With harmonic transition-state theory on RPBE//rev-vdW-DF2, we obtain for CH2CH2I(a) → C2H4(a) + I(a) on the Pt(111) facet a log10 of the forward rate constant in s⁻¹ at 200 °C of 12.6, a log10 of the forward rate constant in s⁻¹ at 300 °C of 12.7, a log10 of the forward rate constant in s⁻¹ at 400 °C of 12.8 and a lg(k_rev/s⁻¹) at 300 °C, site-normalised, unit coverages of 1.1.

With harmonic transition-state theory on rev-vdW-DF2, we obtain for the reaction C5H6* → C5H5* + H* on the Al-terminated Ni2Al3(10-11) surface (remark: this method missed its lab check on barriers) a log10 of the forward rate constant in s⁻¹ at 200 °C of 6.7, a log10 of the forward rate constant in s⁻¹ at 300 °C of 7.9, a log10 of the forward rate constant in s⁻¹ at 400 °C of 8.8, a lg(k_rev/s⁻¹) at 300 °C, site-normalised, unit coverages of 5.2 and a log10 of the reactive sticking probability at 300 °C of 0.0.

Calculations on the reaction Si2H6* → 2 SiH3* on Ru/Si-terminated CsCl-type RuSi(110) precovered with 6.2 CO per nm² (0.97 nm² cell) with harmonic transition-state theory on RPBE//rev-vdW-DF2 (remark: an adsorbate has partly split; an adsorbed state may be short-lived; it may split as it lands; the reactant is unbound in this method, so this means little) yield a log10 of the forward rate constant in s⁻¹ at 200 °C of 5.4, a log10 of the forward rate constant in s⁻¹ at 300 °C of 6.7 and a log10 of the forward rate constant in s⁻¹ at 400 °C of 7.6.

Calculations on F transfer to the surface (AlF3* → AlF2* + F*) on the Al-terminated Al3Ta(110) slab with a preadsorbed C layer of 8.6 atoms nm⁻² (lateral cell area: 1.4 nm²) with harmonic transition-state theory on optB88-vdW//rev-vdW-DF2 (remark: the same calculation in rev-vdW-DF2 missed its lab check on clean surfaces' barriers; the surface itself rearranges; the layer rearranges into a lower form than its reference; the layer has a lower arrangement that the search missed; counts from the reactant's rearranged layer; the top may be too high, as its layer is in a higher form than the reactant's; may include a further rebuilding of the surface) yield a log10 of the forward rate constant in s⁻¹ at 200 °C of 7.4, a log10 of the forward rate constant in s⁻¹ at 300 °C of 8.4 and a log10 of the forward rate constant in s⁻¹ at 400 °C of 9.2.

Calculations on the reaction Ir(MeCp)(cod)* → Ir(MeCp)* + cod* on Ir(111) precovered with 0.6 (MeCp) per nm² (1.61 nm² cell, cod: 1,5-cyclooctadiene) with harmonic transition-state theory on optB88-vdW//rev-vdW-DF2 (remark: the same calculation in rev-vdW-DF2 missed its lab check on clean surfaces' barriers; DFT didn't follow the whole path; may be too fast, as any rise to the separated fragments isn't counted) yield a log10 of the forward rate constant in s⁻¹ at 200 °C of -6.6, a log10 of the forward rate constant in s⁻¹ at 300 °C of -3.1, a log10 of the forward rate constant in s⁻¹ at 400 °C of -0.7 and a log10(sr) at 300 °C, with sr the reactive sticking coefficient without blocking by the layer of -8.9.

With harmonic transition-state theory on RPBE//rev-vdW-DF2, we obtain for the reaction Hf(CH3O)(MeCp)* → Hf(MeCp)* + CH3O* on Hf/N-terminated HfN(100) a log10 of the forward rate constant in s⁻¹ at 200 °C of -1.6, a log10 of the forward rate constant in s⁻¹ at 300 °C of 0.9, a log10 of the forward rate constant in s⁻¹ at 400 °C of 2.7 and a lg(k_rev/s⁻¹) at 300 °C, site-normalised, unit coverages of 3.2.

Calculations on CH3OH* → CH3* + OH* on CO/Ru(0001) (CO precoverage = 5.9 nm⁻²) (lateral cell area: 1.02 nm²) with harmonic transition-state theory on rev-vdW-DF2 (remark: this method missed its lab check on clean surfaces' barriers) yield a log10 of the forward rate constant in s⁻¹ at 200 °C of -4.3, a log10 of the forward rate constant in s⁻¹ at 300 °C of -1.1, a log10 of the forward rate constant in s⁻¹ at 400 °C of 1.1, a lg(k_rev/s⁻¹) at 300 °C, site-normalised, unit coverages of -8.8 and a log10(sr) at 300 °C, with sr the reactive sticking coefficient without blocking by the layer of -9.2.

Calculations on SiH2I* → SiHI* + H* on Si/Ti-terminated Ti5Si3(0001) with harmonic transition-state theory on r2SCAN+rVV10//rev-vdW-DF2 (remark: the same calculation in rev-vdW-DF2 missed its lab check on barriers; run without spin, with rev-vdW-DF2's change with spin added; the program warned about an electronic state) yield a log10 of the forward rate constant in s⁻¹ at 200 °C of 7.9, a log10 of the forward rate constant in s⁻¹ at 300 °C of 8.8, a log10 of the forward rate constant in s⁻¹ at 400 °C of 9.5 and a lg(k_rev/s⁻¹) at 300 °C, site-normalised, unit coverages of 1.2.

With harmonic transition-state theory on optB88-vdW//rev-vdW-DF2, we obtain for the reaction Al(N(CH3)2)3I* → Al(N(CH3)2)3* + I* on Al/Cu-terminated η2-CuAl(001) (axes b < c < a) (remark: the same calculation in rev-vdW-DF2 missed its lab check on barriers) a log10 of the forward rate constant in s⁻¹ at 200 °C of 4.7, a log10 of the forward rate constant in s⁻¹ at 300 °C of 6.3, a log10 of the forward rate constant in s⁻¹ at 400 °C of 7.5 and a lg(k_rev/s⁻¹) at 300 °C, site-normalised, unit coverages of 3.2.

With harmonic transition-state theory on r2SCAN+rVV10//rev-vdW-DF2, we obtain for AlBrI3* → AlBrI2* + I* on D0₂₃-ZrAl3(110), Al-terminated (remark: the same calculation in rev-vdW-DF2 missed its lab check on barriers; no saddle, as the path falls straight to the products) a log10 of the forward rate constant in s⁻¹ at 200 °C of 10.6, a log10 of the forward rate constant in s⁻¹ at 300 °C of 11.0, a log10 of the forward rate constant in s⁻¹ at 400 °C of 11.3 and a lg(k_rev/s⁻¹) at 300 °C, site-normalised, unit coverages of -1.4.

Calculations on the reaction NH* → H* + N* on Si-terminated HfSi(210) (axes b < c < a) with harmonic transition-state theory on rev-vdW-DF2 (remark: this method missed its lab check on barriers) yield a log10 of the forward rate constant in s⁻¹ at 200 °C of -2.8, a log10 of the forward rate constant in s⁻¹ at 300 °C of 0.0, a log10 of the forward rate constant in s⁻¹ at 400 °C of 2.0 and a lg(k_rev/s⁻¹) at 300 °C, site-normalised, unit coverages of 2.4.

With harmonic transition-state theory on rev-vdW-DF2, we obtain for the reaction Ta((CH3)3CN)(HN(CH3)2)N* → Ta((CH3)3CN)N* + HN(CH3)2* on N-terminated ε-TaN(10-11) (remark: this method missed its lab check on barriers; the barrier may be far too high, as the path may not begin at the reactant's lowest pose; the saddle is mainly another motion than the bond's breaking) a log10 of the forward rate constant in s⁻¹ at 200 °C of 1.2, a log10 of the forward rate constant in s⁻¹ at 300 °C of 3.3, a log10 of the forward rate constant in s⁻¹ at 400 °C of 4.8 and a lg(k_rev/s⁻¹) at 300 °C, site-normalised, unit coverages of 2.2.

With harmonic transition-state theory on RPBE//rev-vdW-DF2, we obtain for the surface reaction BH2N(C(CH3)(NCH3))(CH3)(ads) → Me-amd(ads) + BH2(ads) on Ni(111) (Me-amd: N,N'-dimethylacetamidinate) (remark: a lower, chelated state may have been missed) a log10 of the forward rate constant in s⁻¹ at 200 °C of 5.1, a log10 of the forward rate constant in s⁻¹ at 300 °C of 6.6 and a log10 of the forward rate constant in s⁻¹ at 400 °C of 7.6.

Calculations on RhCl(PF3)2(ads) → Rh(PF3)2(ads) + Cl(ads) on Rh(111) at a CO precoverage of 7.6 nm⁻² (lateral cell area: 1.57 nm²) with harmonic transition-state theory on rev-vdW-DF2 (remark: this method missed its lab check on clean surfaces' barriers; may be too fast, as any rise to the separated fragments isn't counted) yield a log10 of the forward rate constant in s⁻¹ at 200 °C of 10.5, a log10 of the forward rate constant in s⁻¹ at 300 °C of 10.9, a log10 of the forward rate constant in s⁻¹ at 400 °C of 11.2 and a log10(sr) at 300 °C, with sr the reactive sticking coefficient without blocking by the layer of 0.0.

Calculations on the dissociation of MoOCl4* into MoCl4* and O* on the Si-terminated (112) surface of tetragonal MoSi2 precovered with 16.9 Si/nm² (lateral cell area: 1.24 nm²) with harmonic transition-state theory on RPBE//rev-vdW-DF2 (remark: the surface itself rearranges; the layer rearranges into a lower form than its reference; the layer has a lower arrangement that the search missed; counts from the reactant's rearranged layer; only an estimate, as no saddle converged) yield a log10 of the forward rate constant in s⁻¹ at 200 °C of 11.9, a log10 of the forward rate constant in s⁻¹ at 300 °C of 12.0, a log10 of the forward rate constant in s⁻¹ at 400 °C of 12.1 and a lg(k_rev/s⁻¹) at 300 °C, site-normalised, unit coverages of -0.1.

Calculations on the reaction Ti(CH3)2Cp2* → Ti(CH3)Cp2* + CH3* on Si-terminated C54-TiSi2(111) precovered with 5.5 I per nm² (lateral cell area: 1.82 nm²) with harmonic transition-state theory on r2SCAN+rVV10//rev-vdW-DF2 (remark: the same calculation in rev-vdW-DF2 missed its lab check on clean surfaces' barriers; the surface itself rearranges; no saddle, and the path may rise further; may be too fast, as any rise to the separated fragments isn't counted) yield a log10 of the forward rate constant in s⁻¹ at 200 °C of 11.1, a log10 of the forward rate constant in s⁻¹ at 300 °C of 11.2 and a log10 of the forward rate constant in s⁻¹ at 400 °C of 11.2.